{"formula": "AlN (wurtzite), Ge content 12.5% of cation sites, compensating cation vacancies 4.17% of cation sites", "case": "stress-free, one quasi-random Al40Ge6N48 cell", "xc": "r²SCAN+rVV10", "effective coordination number of aluminum": 4.0, "average bond length of Al [Å]": 1.886, "effective coordination number of germanium": 3.8, "average bond length of Ge [Å]": 1.858, "effective coordination number of nitrogen": 3.8, "average bond length of N [Å]": 1.883}
{"formula": "O-deficient, Al-doped monoclinic Hf0.5Zr0.5O2 (P21/c), 6.25% of cation sites holding Al and 1.56% of O sites empty for charge neutrality", "case": "clamped to the polar phase's (111) plane at -1% biaxial strain, in its own lowest orientation, one quasi-random Hf15Zr15Al2O63 cell", "xc": "r²SCAN+rVV10", "remark": "the monoclinic phase is strongly distorted", "effective coordination number of aluminum": 4.6, "average bond length of Al [Å]": 1.862, "effective coordination number of hafnium": 6.3, "average bond length of Hf [Å]": 2.112, "effective coordination number of zirconium": 6.2, "average bond length of Zr [Å]": 2.122}
{"formula": "Hf0.5Zr0.5O2, tetragonal, S.G. P42/nmc, cation sites 6.25% Al and 6.25% Ta", "case": "clamped to the polar phase's (001) plane at -2% biaxial strain, in its own lowest orientation, one quasi-random Hf14Zr14Al2Ta2O64 cell", "xc": "r²SCAN+rVV10", "remark": "the tetragonal cell is distorted, and is tetragonal only on average", "effective coordination number of aluminum": 4.0, "average bond length of Al [Å]": 1.795, "effective coordination number of hafnium": 6.5, "average bond length of Hf [Å]": 2.118, "effective coordination number of zirconium": 6.1, "average bond length of Zr [Å]": 2.117}
{"formula": "wurtzite AlN with 50% Sc on the cation sublattice", "case": "(0001) film at -2% biaxial strain, one quasi-random Al24Sc24N48 cell", "xc": "r²SCAN+rVV10", "effective coordination number of aluminum": 4.0, "average bond length of Al [Å]": 1.905, "effective coordination number of scandium": 4.0, "average bond length of Sc [Å]": 2.076, "effective coordination number of nitrogen": 3.8, "average bond length of N [Å]": 1.971}
{"formula": "layered hexagonal (held flat) Al0.67Sc0.33N with La on 8.33% of the cation sites", "case": "clamped to the wurtzite phase's (0001) plane at -2% biaxial strain, one quasi-random Al28Sc16La4N48 cell", "xc": "r²SCAN+rVV10", "effective coordination number of aluminum": 3.4, "average bond length of Al [Å]": 1.847, "effective coordination number of scandium": 4.0, "average bond length of Sc [Å]": 2.044, "effective coordination number of lanthanum": 4.3, "average bond length of La [Å]": 2.301}
{"formula": "wurtzite-type AlN", "case": "stress-free", "xc": "r²SCAN+rVV10", "effective coordination number of aluminum": 4.0, "average bond length of Al [Å]": 1.889, "effective coordination number of nitrogen": 4.0, "average bond length of N [Å]": 1.889}
{"formula": "ZrO2 + 6.25 at.% Al (cation basis), orthorhombic Pbca, antipolar, with 1.56% of O sites empty to balance the dopant charge", "case": "clamped to the polar phase's (001) plane at +1% biaxial strain, in its own lowest orientation, one quasi-random Zr30Al2O63 cell", "xc": "r²SCAN+rVV10", "effective coordination number of aluminum": 4.8, "average bond length of Al [Å]": 1.912, "effective coordination number of zirconium": 6.7, "average bond length of Zr [Å]": 2.150, "effective coordination number of oxygen": 3.3, "average bond length of O [Å]": 2.130}
{"formula": "h-BN-like bulk Al0.75Sc0.25N (layers kept flat) with 4.17% cation-site Be and 4.17% anion-site O substitution", "case": "stress-free, one quasi-random Al34Sc12Be2N46O2 cell", "xc": "r²SCAN+rVV10", "effective coordination number of aluminum": 4.5, "average bond length of Al [Å]": 1.958, "effective coordination number of scandium": 4.9, "average bond length of Sc [Å]": 2.104, "effective coordination number of beryllium": 2.7, "average bond length of Be [Å]": 1.760}
{"formula": "O-doped layered hexagonal Al0.83Sc0.17N, held flat, with O on 12.5% of anion sites and 4.17% of cation sites vacant for compensation", "case": "stress-free, one quasi-random Al38Sc8N42O6 cell", "xc": "r²SCAN+rVV10", "effective coordination number of aluminum": 4.6, "average bond length of Al [Å]": 1.947, "effective coordination number of scandium": 4.9, "average bond length of Sc [Å]": 2.089, "effective coordination number of nitrogen": 4.5, "average bond length of N [Å]": 1.970}
{"formula": "lutetium-doped AlN, rocksalt phase, doping level 8.33% of cation sites", "case": "stress-free, one quasi-random Al44Lu4N48 cell", "xc": "r²SCAN+rVV10", "effective coordination number of aluminum": 5.9, "average bond length of Al [Å]": 2.037, "effective coordination number of lutetium": 6.0, "average bond length of Lu [Å]": 2.195, "effective coordination number of nitrogen": 5.8, "average bond length of N [Å]": 2.046}
{"formula": "hexagonal wurtzite Al0.67Sc0.33N having Mg on 12.5% of its cation sites and compensating vacancies on 4.17% of its N sites", "case": "stress-free, one quasi-random Al26Sc16Mg6N46 cell", "xc": "r²SCAN+rVV10", "effective coordination number of aluminum": 3.9, "average bond length of Al [Å]": 1.901, "effective coordination number of scandium": 4.0, "average bond length of Sc [Å]": 2.094, "effective coordination number of magnesium": 3.4, "average bond length of Mg [Å]": 2.051}
{"formula": "O-deficient, Al-doped monoclinic HfO2 (P21/c), 6.25% of cation sites holding Al and 1.56% of O sites empty for charge neutrality", "case": "clamped to the polar phase's (001) plane at -1% biaxial strain, in its own lowest orientation, one quasi-random Hf30Al2O63 cell", "xc": "r²SCAN+rVV10", "effective coordination number of aluminum": 5.2, "average bond length of Al [Å]": 1.923, "effective coordination number of hafnium": 6.6, "average bond length of Hf [Å]": 2.111, "effective coordination number of oxygen": 3.3, "average bond length of O [Å]": 2.099}